DFT results

r2SCAN gives tantalum on the Al sublattice at the Σ5 (210)[001] symmetric tilt grain boundary in L1₂-ordered Al3Sc (solute coverage of 0.89 nm⁻²) (remark: not checked against measurements) a segregation energy at the most favourable site relative to the corresponding bulk Al3Sc site, negative if bound of -0.75 eV.